Simulation summary

[transition-state theory on HSE06-D3(BJ)//r2SCAN+rVV10 with a CCSD(T) cluster correction] otherwise H-covered Si(110), reaction SnH4(g) → SnH3* + H* (dissociative adsorption) at two bonded surface atoms (bare Si and bare Si), 1.25 nm² cell (remark: r2SCAN+rVV10 missed its lab check on barriers): log10 k (s⁻¹) for barrier crossing from the adsorbed state, 1000 °C = 11.6
[transition-state theory on HSE06-D3(BJ)//r2SCAN+rVV10] hydroxylated (101) surface of α-cristobalite SiO2, 4.9 OH nm⁻², all single silanols, reaction O-H* + Si(OEt)4 → O-Si(OEt)3* + EtOH (first ligand exchange), A = 1.63 nm² per surface cell (remark: r2SCAN+rVV10 missed its lab check on barriers): log10 k (s⁻¹) for barrier crossing from the adsorbed state, 100 °C = -4.8, log10 k (s⁻¹) for barrier crossing from the adsorbed state, 200 °C = -1.2, log10 k (s⁻¹) for barrier crossing from the adsorbed state, 300 °C = 1.2, log10 k (s⁻¹) for barrier crossing from the adsorbed state, 400 °C = 2.8